DFT results

When a 2D slab of NbS$_2$ is calculated with MS2, the electronic density of states near the Fermi level (within about 0.2 eV) is 0.845 states/eV per atom. When a 2D slab of ReWS$_4$ is calculated with r2SCAN, the electronic density of states near the Fermi level (within about 0.2 eV) is 0.245 states/eV per atom. When orthorhombic WVN$_2$ [Imm2] ((010) biaxial strain, ε = -1%) is calculated with rev-vdW-DF2, the electronic density of states near the Fermi level (within about 0.2 eV) is 0.485 states/eV per atom and the Fermi velocity averaged over the Fermi surface is 4.205 10⁵ m/s. When hexagonal WTaTe$_4$ [P$\bar{6}$m2] is calculated with LDA, the electronic density of states near the Fermi level (within about 0.2 eV) is 0.539 states/eV per atom. When SrCaAl4Si4 [P2/m] (-3% biaxial strain in the (001) plane) is calculated with revTPSS (remark: doubtful), the electronic density of states near the Fermi level (within about 0.2 eV) is 0.106 states/eV per atom. When orthorhombic V$_2$Nb$_2$CN$_3$ [Imm2] is calculated with PBEsol, the electronic density of states near the Fermi level (within about 0.2 eV) is 0.495 states/eV per atom. When antiperovskite Sc$_3$BPb (applied [110]–[001] shear of +1.5%) is calculated with PBE, the electronic density of states near the Fermi level (within about 0.2 eV) is 0.275 states/eV per atom, the ΔE vs. the undeformed cell is 0.849 meV/atom and the shear stress is 0.881 GPa. When orthorhombic ordered W$_{0.5}$Mo$_{0.5}$N [Pmc2$_1$] ((100) biaxial strain, ε = -1.5%) is calculated with LAK, the electronic density of states near the Fermi level (within about 0.2 eV) is 0.322 states/eV per atom. We ran PBE on tetragonal Co$_2$Fe$_2$N [P4/mmm] ((001) biaxial strain, ε = -2.4%) and found that its electronic density of states near the Fermi level (within about 0.2 eV) is 0.957 states/eV per atom, its degree of spin polarisation around E$_F$ is -36.04 %, its max. atomic spin moment m$_s$ is 2.212 μ_B and its average in-plane stress (tensile positive) is -10.70 GPa. When simple cubic Sb is calculated with WC, the electronic density of states near the Fermi level (within about 0.2 eV) is 0.477 states/eV per atom and the Fermi velocity averaged over the Fermi surface is 15.97 10⁵ m/s. We ran PBE on orthorhombic ReMo [Cmm2] and found that its electronic density of states near the Fermi level (within about 0.2 eV) is 0.925 states/eV per atom. We ran r2SCAN+D3(BJ) on bcc Mg and found that its electronic density of states near the Fermi level (within about 0.2 eV) is 0.376 states/eV per atom, its Hill shear modulus is 13.11 GPa, its polycrystalline Young's modulus (Hill) is 35.55 GPa, its elastic stiffness coefficient c$_{11}$ is 42.64 GPa, its elastic stiffness coefficient c$_{12}$ is 40.36 GPa and its elastic stiffness coefficient c$_{44}$ is 38.38 GPa. As measured, Mg (P63/mmc) has a shear modulus of 16.5 GPa (cast). As measured, Mg (hcp, P63/mmc) has a Young's modulus of 45 GPa (298 K). When tetragonal Bi$_3$Au [P4/mmm] (under an applied pressure of 4 GPa) is calculated with PBE+D3(BJ), the electronic density of states near the Fermi level (within about 0.2 eV) is 0.446 states/eV per atom and the Fermi velocity averaged over the Fermi surface is 11.21 10⁵ m/s. When double perovskite La2CrFeO6 [R-3] is calculated with WC (remark: not the ground state), the electronic density of states near the Fermi level (within about 0.2 eV) is 0.580 states/eV per atom, the degree of spin polarisation around E$_F$ is 12.28 % and the max. atomic spin moment m$_s$ is 3.663 μ_B. When Sn4GeSi3 [R3m] is calculated with PBEsol, the electronic density of states near the Fermi level (within about 0.2 eV) is 0.212 states/eV per atom. When rhombohedral NbWC$_2$ [R$\bar{3}$m] is calculated with PBE, the electronic density of states near the Fermi level (within about 0.2 eV) is 0.442 states/eV per atom. We ran vdW-DF on trigonal WNbSSe$_3$ [P3m1] ((0001) biaxial strain, ε = +1%) and found that its electronic density of states near the Fermi level (within about 0.2 eV) is 0.512 states/eV per atom. We ran PBE on VN [Fm-3m] and found that its electronic density of states near the Fermi level (within about 0.2 eV) is 0.859 states/eV per atom and its Fermi velocity averaged over the Fermi surface is 4.234 10⁵ m/s. We ran SCAN on orthorhombic NiPtFe$_2$ [Pmmm] (in the Fe$_2$PtPd lattice) and found that its electronic density of states near the Fermi level (within about 0.2 eV) is 0.662 states/eV per atom, its Fermi velocity averaged over the Fermi surface is 4.322 10⁵ m/s, its degree of spin polarisation around E$_F$ is -60.34 % and its max. atomic spin moment m$_s$ is 3.162 μ_B. We ran r2SCAN+D4 on triclinic CuAl [P$\bar{1}$] (uniaxial [001] strain of +1%) and found that its electronic density of states near the Fermi level (within about 0.2 eV) is 0.204 states/eV per atom. We ran r2SCAN on MnP-type NiSi [Pnma] ((010) biaxial strain, ε = -3%) (remark: doubtful: the k-mesh, or the interpolation on it, may be too coarse) and found that its electronic density of states near the Fermi level (within about 0.2 eV) is 0.219 states/eV per atom. We ran PBE on trigonal GePb$_2$ [P$\bar{3}$m1] and found that its electronic density of states near the Fermi level (within about 0.2 eV) is 0.237 states/eV per atom. When Ru2N [R-3m] (on the lattice of Mo2N) is calculated with LDA, the electronic density of states near the Fermi level (within about 0.2 eV) is 1.401 states/eV per atom and the Fermi velocity averaged over the Fermi surface is 3.110 10⁵ m/s. When hexagonal Al$_6$CuIr [P$\bar{6}$m2] (under an applied pressure of 10 GPa) is calculated with PBE, the electronic density of states near the Fermi level (within about 0.2 eV) is 0.312 states/eV per atom. We ran r2SCAN+D3(BJ) on CdCuS2 [P3m1] and found that its electronic density of states near the Fermi level (within about 0.2 eV) is 0.516 states/eV per atom. We ran PBEsol on rhombohedral Tl$_2$Ni$_3$S$_2$ [R$\bar{3}$m] ((10$\bar{1}$0) biaxial strain, ε = -1.5%) and found that its electronic density of states near the Fermi level (within about 0.2 eV) is 0.582 states/eV per atom, its ΔE vs. the undeformed cell is 2.728 meV/atom and its average in-plane stress (tensile positive) is -1.773 GPa. We ran r2SCAN on B1 NbC and found that its electronic density of states near the Fermi level (within about 0.2 eV) is 0.355 states/eV per atom and its Fermi velocity averaged over the Fermi surface is 8.396 10⁵ m/s. We ran RPBE on MoMn3Ge4 [R3] and found that its electronic density of states near the Fermi level (within about 0.2 eV) is 0.630 states/eV per atom, its degree of spin polarisation around E$_F$ is 12.67 % and its max. atomic spin moment m$_s$ is 2.163 μ_B. We ran PBE on PdPt3Ge4 [Pm] (+0.75% biaxial strain in the (010) plane) and found that its electronic density of states near the Fermi level (within about 0.2 eV) is 0.271 states/eV per atom, its ΔE vs. the undeformed cell is 0.845 meV/atom and its average in-plane stress (tensile positive) is 1.252 GPa. When tetragonal FeCuBaYO$_5$ [P4mm] ((001) biaxial strain, ε$_∥$ = -1.5%, ε$_⊥$ = 0) is calculated with PBE, the electronic density of states near the Fermi level (within about 0.2 eV) is 0.206 states/eV per atom, the max. atomic spin moment m$_s$ is 3.250 μ_B and the ΔE vs. the undeformed cell is 8.185 meV/atom. We ran TPSS on beta-Sn ((001) biaxial strain, ε = +1.5%) and found that its electronic density of states near the Fermi level (within about 0.2 eV) is 0.491 states/eV per atom, its Fermi velocity averaged over the Fermi surface is 12.69 10⁵ m/s, its ΔE vs. the undeformed cell is 3.970 meV/atom and its average in-plane stress (tensile positive) is 1.449 GPa. We ran PBEsol on P-AlTi$_3$C and found that its electronic density of states near the Fermi level (within about 0.2 eV) is 0.582 states/eV per atom, its ħω_p (directional average) is 3.114 eV and its orientationally averaged ρλ figure of merit is 15.91 10⁻¹⁶ Ω m².